DFT results

- CrB-type tantalum monoboride: revTPSS density of states within about 0.2 eV of the Fermi level 0.212 states/eV per atom, mean Fermi velocity 6.572 10⁵ m/s